First-principles data

rhombohedral perovskite AlLaO₃, V_{La}×, calculated in a cell of 40 atoms
functional: PBEsol
remark: doubtful: the moment doesn't fit the electron count, so bands are partly filled on this k-mesh
total magnetic moment per cell: 1.666 Bohr magnetons
largest on-site spin moment: 0.101 Bohr magnetons

B3 TiC, V_{Ti}×, calculated in a cell of 32 atoms
functional: PBE
total magnetic moment per cell: 2 Bohr magnetons
largest on-site spin moment: 0.300 Bohr magnetons

MnLi₂Na₄Cl₈ (I4/mmm), S_{Cl} (next to 2 Li and 4 Na), 1 out of 16
functional: PBE
remark: doubtful: the moment doesn't fit the electron count, so bands are partly filled on this k-mesh
total magnetic moment per cell: 9.843 Bohr magnetons
largest on-site spin moment: 4.122 Bohr magnetons

Si₃Sn (P4̄m2), As_{Si} (next to 4 Si), (001)-oriented, in-plane biaxial strain of +1.6%, 1 of 24 sites doped
functional: WC
remark: doubtful
total magnetic moment per cell: 0.000 Bohr magnetons
largest on-site spin moment: 0.000 Bohr magnetons

TiZr₂HfO₈ (Fmm2), N_{O} (4-fold site), 1 out of 16
functional: r2SCAN
total magnetic moment per cell: 0.999 Bohr magnetons
largest on-site spin moment: 0.501 Bohr magnetons

Na₃BN₂ (P2₁/c), Nᵢ×, calculated in a cell of 24 atoms
functional: r2SCAN
total magnetic moment per cell: 1 Bohr magnetons
largest on-site spin moment: 0.366 Bohr magnetons

BiSb₃Te₆ (Cm), Ti_{Sb} (site 2 of 3), 1 out of 9
functional: r2SCAN
total magnetic moment per cell: 1 Bohr magnetons
largest on-site spin moment: 0.941 Bohr magnetons

YScO₃ (C2/m), V_{Y}×, calculated in a cell of 30 atoms
functional: PBE
total magnetic moment per cell: 3 Bohr magnetons
largest on-site spin moment: 0.621 Bohr magnetons

InSc₂N₃ (C2/m), C_{N} (site 4 of 4), dopant: C, 8.33%
functional: PBE
remark: doubtful: the moment doesn't fit the electron count, so bands are partly filled on this k-mesh
total magnetic moment per cell: 0.779 Bohr magnetons
largest on-site spin moment: 0.188 Bohr magnetons

SnGeO₄ (Pmn2₁), V_{Ge}×, calculated in a cell of 24 atoms
functional: PBEsol
total magnetic moment per cell: 4 Bohr magnetons
largest on-site spin moment: 0.603 Bohr magnetons

ZrLi₂TeO₆ (R3), V_{Zr}×, calculated in a cell of 40 atoms
functional: r2SCAN
total magnetic moment per cell: 4 Bohr magnetons
largest on-site spin moment: 0.579 Bohr magnetons

HgCd₃Te₄ (R3m), Bi_{Te} (site 4 of 4), 1 out of 16
functional: PBEsol
remark: doubtful: the moment doesn't fit the electron count, so bands are partly filled on this k-mesh
total magnetic moment per cell: 0.557 Bohr magnetons
largest on-site spin moment: 0.106 Bohr magnetons

ZnCdSSe (Pmm2), Mn_{Zn}, biaxial ε∥ = +0.75% on (100) ≡ {100}_tet, doping level 1/8
functional: PBE
total magnetic moment per cell: 5 Bohr magnetons
largest on-site spin moment: 4.639 Bohr magnetons

cubic Lu₂O₃, V_{Lu}× (site 2 of 2), calculated in a cell of 40 atoms
functional: PBE+D3(BJ)
total magnetic moment per cell: 2.992 Bohr magnetons
largest on-site spin moment: 0.194 Bohr magnetons

In₆SbAs₂P₃ (P31m), Fe_{In} (next to 2 As, 1 P and 1 Sb), 1 out of 18
functional: HSE06
total magnetic moment per cell: 5 Bohr magnetons
largest on-site spin moment: 3.624 Bohr magnetons

Al2PAs (R3m), neutral Al vacancy (next to 3 As and 1 P), under +1% of biaxial strain in the (0001) plane ({111} on the underlying cubic axes), 64-atom cell
functional: PBEsol
remark: doubtful: the moment doesn't fit the electron count, so bands are partly filled on this k-mesh
total magnetic moment per cell: 1.498 Bohr magnetons
largest on-site spin moment: 0.186 Bohr magnetons

strontiofluorite (SrF₂), In_{Sr}, 1 out of 8
functional: r2SCAN
total magnetic moment per cell: 1 Bohr magnetons
largest on-site spin moment: 0.519 Bohr magnetons

AlGa₃N₄ (P3m1), C_{N} (site 3 of 4), 1 out of 16
functional: PBE
remark: doubtful
total magnetic moment per cell: 0.437 Bohr magnetons
largest on-site spin moment: 0.164 Bohr magnetons

MnS (I4̄m2), Sᵢ×, calculated in a cell of 32 atoms
functional: PBE
total magnetic moment per cell: 0.001 Bohr magnetons
largest on-site spin moment: 4.087 Bohr magnetons

SnSi5C6 (P3m1), N substituting for C (site 1 of 6), 4.17% N
functional: r2SCANh
remark: doubtful
total magnetic moment per cell: 0.500 Bohr magnetons
largest on-site spin moment: 0.010 Bohr magnetons

TiZrO₄ (Pmn2₁), vanadium substituting for titanium, 1 out of 4
functional: PBE
total magnetic moment per cell: 1 Bohr magnetons
largest on-site spin moment: 0.691 Bohr magnetons

SnZrS₄ (P3m1), Sb_{S} (site 3 of 4), dopant: Sb, 2.78%
functional: LDA
remark: doubtful: the moment doesn't fit the electron count, so bands are partly filled on this k-mesh
total magnetic moment per cell: 0.556 Bohr magnetons
largest on-site spin moment: 0.274 Bohr magnetons

CdO (P42/mnm), N substituting for O, 1 in 16
functional: PBE
total magnetic moment per cell: 1.036 Bohr magnetons
largest on-site spin moment: 0.490 Bohr magnetons

willemite-II Si₃N₄ (I4̄3d), V_{Si}×, calculated in a cell of 28 atoms
functional: PBE+D3
total magnetic moment per cell: 4 Bohr magnetons
largest on-site spin moment: 0.711 Bohr magnetons